Simulation summary

Within PET-MAD-S 1.6 (machine-learned potential), Li$_5$Pd (P-62m, hexagonal) (with the lattice vectors of Mg$_5$Pd) (remark: without LO-TO splitting) is found to have a top optical phonon of 382 cm⁻¹.

SrMgGa$_2$ (Fm-3m, cubic) was studied in DFT (LDA) (remark: without LO-TO splitting), where its top optical phonon equals 177 cm⁻¹.